First-principles data

1. Ba2SrTaO6 (P21/c), K substituting for Sr, 1 in 4: DFT-PBEsol average DOS within approximately ±0.4 eV of the Fermi level 1.049 states/eV per atom
2. lanthanum yttrium phosphide (LaYP₂) (#166), neutral Y vacancy, 28-atom simulation cell: HISS average DOS within approximately ±0.4 eV of the Fermi level 0.344 states/eV per atom
3. Hf2Ta2WC5 (R-3m): DFT-HSE06 average DOS within approximately ±0.4 eV of the Fermi level 0.241 states/eV per atom
4. L12 TaCo₃ (#221), Hf substitutional on Ta, 1 of 8 replaced: r²SCAN+SOC average DOS within approximately ±0.4 eV of the Fermi level 0.833 states/eV per atom
5. intermetallic Mn₂CoIn (#216), Cd substitutional on In, 1 of 8 replaced: DFT-r2SCAN (remark: doubtful) average DOS within approximately ±0.4 eV of the Fermi level 0.436 states/eV per atom, spin polarization near E_F 23.34 %, net spin magnetization integrated over the cell 13.5 Bohr magnetons, maximum site-projected spin moment 3.884 Bohr magnetons
6. intermetallic Zr₄MoIr₃ (#139): HSE12s average DOS within approximately ±0.4 eV of the Fermi level 0.328 states/eV per atom
7. 9R-BaRuO₃ (#166), Al substitutional on Ru (site 1 of 2), 1 of 6 replaced: rev-vdW-DF2 average DOS within approximately ±0.4 eV of the Fermi level 0.569 states/eV per atom
8. yttrium nickel nitride (Y₂NiN₂) (#139), Co substitutional on Ni, 1 of 5 replaced: DFT-PBEsol average DOS within approximately ±0.4 eV of the Fermi level 0.359 states/eV per atom, spin polarization near E_F -22.35 %, net spin magnetization integrated over the cell 1.231 Bohr magnetons, maximum site-projected spin moment 1.133 Bohr magnetons
9. platinum germanide (Pt₂Ge) (#157): vdW-DF3-opt1 average DOS within approximately ±0.4 eV of the Fermi level 0.226 states/eV per atom
10. intermetallic AuInBi (#156), Sn substitutional on In (site 1 of 3), 1 of 12 replaced: DFT-r2SCAN average DOS within approximately ±0.4 eV of the Fermi level 0.376 states/eV per atom
11. intermetallic Sc₃Cu₆Ga₅ (#12): DFT (LDA) average DOS within approximately ±0.4 eV of the Fermi level 0.508 states/eV per atom
12. intermetallic Zn₇Ga₃ (#2), neutral Zn vacancy (site 3 of 4), 30-atom simulation cell: vdW-DF-cx average DOS within approximately ±0.4 eV of the Fermi level 0.270 states/eV per atom
13. intermetallic Ba₂Pd₄Sn₃Bi (#21), Sb substitutional on Sn (5-fold site), 1 of 9 replaced: DFT-HSE06 average DOS within approximately ±0.4 eV of the Fermi level 0.417 states/eV per atom
14. strontium magnesium palladium silicide (SrMgPdSi₂) (#119), Pt substitutional on Pd, 1 of 5 replaced: DFT-r2SCAN average DOS within approximately ±0.4 eV of the Fermi level 0.327 states/eV per atom
15. intermetallic ZrCu₉In₂ (#166), neutral In vacancy, 36-atom simulation cell: WC average DOS within approximately ±0.4 eV of the Fermi level 0.455 states/eV per atom
16. intermetallic CuGa₅ (#140), Co substitutional on Cu, 1 of 4 replaced: v2-sregTM average DOS within approximately ±0.4 eV of the Fermi level 0.258 states/eV per atom
17. Ba3Ca (C2/m): DFT-PBEsol average DOS within approximately ±0.4 eV of the Fermi level 1.749 states/eV per atom
18. ordered Hf₀.₂₅Zr₀.₇₅C (#166): r²SCAN+SOC average DOS within approximately ±0.4 eV of the Fermi level 0.135 states/eV per atom
19. In3As2Sb (P-3m1), neutral Cu interstitial, 24-atom cell: PBEsol+D3(BJ) average DOS within approximately ±0.4 eV of the Fermi level 0.444 states/eV per atom
20. L12 VPd₃: DFT-HSE06 average DOS within approximately ±0.4 eV of the Fermi level 0.470 states/eV per atom, spin polarization near E_F 17.58 %, maximum site-projected spin moment 2.082 Bohr magnetons
21. CoP₂O₇ (#5), neutral P vacancy, 30-atom simulation cell: DFT-PBEsol average DOS within approximately ±0.4 eV of the Fermi level 0.343 states/eV per atom, spin polarization near E_F -33.49 %, net spin magnetization integrated over the cell 7.99 Bohr magnetons, maximum site-projected spin moment 1.063 Bohr magnetons
22. TaSnSSe₃ (#156), I substitutional on S, 1 of 4 replaced: DFT (LDA) (remark: doubtful: the average over energy may be far from the value at the Fermi level itself, and can even change the other way) average DOS within approximately ±0.4 eV of the Fermi level 0.317 states/eV per atom
23. tantalum niobium nitride (TaNb₂N₃) (#11): WC average DOS within approximately ±0.4 eV of the Fermi level 0.208 states/eV per atom
24. Nb3Mo9Al4 (P-4m2): AM05 average DOS within approximately ±0.4 eV of the Fermi level 0.564 states/eV per atom